First-principles data

Within ωB97M-V//r2SCAN+rVV10, the reaction Hf(NMe2)4 → Hf(NMe2)3* + NMe2* (Hf(NMe2)4 = tetrakis(dimethylamido)hafnium) at a full inhibitor layer of aniline (bound by aniline + OH* → C6H6N* + H2O; 4.6 per nm²), less one molecule per cell, on hydroxylated monoclinic HfO2(-111), with 2.3 terminal OH and 2.3 bridging OH per nm² (1.31 nm² cell) (remark: not checked against measurements; from a constrained structure, not a true saddle) is found to have a TS energy relative to separated reactants of 3.05 eV, an E_TS − E_IS, with the adsorbed state as initial state (IS) of 3.92 eV and a transition-state energy difference between the inhibited and uninhibited surfaces (inhibited − uninhibited, each at its best site) of 5.58 eV.